- Zn$_{2}$HgCd$_{2}$S$_{5}$ in No. 160: MACE-MPA-0 (machine-learned potential) bulk modulus 54 GPa
- NbTaAu$_{2}$Ag$_{4}$Se$_{4}$S$_{4}$ in No. 25: PBEsol bulk modulus 31 GPa
- Nb$_{2}$TiN$_{3}$ in No. 186: PBEsol bulk modulus 227 GPa
- Al$_{9}$NbTi$_{2}$ in No. 69: PBEsol bulk modulus 119 GPa
- InBNP in No. 26: PBEsol bulk modulus 132 GPa
- Ti3Ir2NiAl3 in P-62m: PBEsol bulk modulus 183 GPa
- Cu$_{2}$Zr$_{8}$InMg in No. 139: PBEsol bulk modulus 98 GPa
- AuGeBi in P3m1: r²SCAN bulk modulus 45 GPa